Task: estimate the r²SCAN-D4//ωB97X-D3(BJ) result for Cl⁻ production by DEA to gas-phase BCl<sub>2</sub>(OH<sub>2</sub>) with BCl(OH<sub>2</sub>) as the neutral fragment (remark: not checked against measurements; a ligand is only loosely held, with no true bond).
Answer: 0 K thermochemical threshold energy 0.57 eV

Task: estimate the r²SCAN-D4//ωB97X-D3(BJ) result for the gas-phase EI fragmentation pathway TaF(NH<sub>2</sub>) + e⁻ → Ta(NH<sub>2</sub>) + F⁺ + 2e⁻ (remark: not checked against measurements; a ground state's spin is unsure).
Answer: 0 K thermochemical threshold energy 24.17 eV

Task: estimate the r²SCAN-D4//ωB97X-D3(BJ) result for electron-attachment-induced C<sub>2</sub>H<sub>4</sub> loss from gas-phase Co(C<sub>2</sub>H<sub>4</sub>)<sub>2</sub> giving Co(C<sub>2</sub>H<sub>4</sub>)⁻ (remark: not checked against measurements; a ground state's spin is unsure).
Answer: 0 K thermochemical threshold energy 1.57 eV

Q: What does B2GP-PLYP-D3(BJ)//ωB97X-D3(BJ) give for the gas-phase dissociative electron attachment e⁻ + NbEtCl4 → NbEtCl3 + Cl⁻ (remark: not checked against measurements)?
A: The 0 K thermochemical threshold energy is -0.22 eV.

Q: What does PBE0-D3(BJ)//ωB97X-D3(BJ) give for I⁻ production by DEA to gas-phase BBrI with BBr as the neutral fragment (remark: not checked against measurements)?
A: The 0 K thermochemical threshold energy is -0.65 eV.

Q: What does PBE0-D3(BJ)//ωB97X-D3(BJ) give for the reaction ZrS<sub>2</sub>(g) + e⁻ → ZrS⁺(g) + S⁻(g) + e⁻ (remark: not checked against measurements)?
A: The 0 K thermochemical threshold energy is 9.89 eV.

Task: estimate the ωB97M-V//ωB97X-D3(BJ) result for the reaction ReO<sub>2</sub>F(g) + e⁻ → ReOF⁺(g) + O⁻(g) + e⁻ (remark: not checked against measurements).
Answer: 0 K thermochemical threshold energy 14.52 eV

Q: What does r²SCAN-D4//ωB97X-D3(BJ) give for dissociative electron attachment to gas-phase AlH<sub>3</sub>(OH<sub>2</sub>) giving AlH<sub>2</sub>(OH<sub>2</sub>)⁻ (a weakly bound complex of fragments) + H (remark: not checked against measurements)?
A: The 0 K thermochemical threshold energy is 2.78 eV.